DFT results

Ba$_{3}$NiO$_{4}$F in I4/mcm was studied in PBE+U, where its volume equals 17.2 Å^3/atom.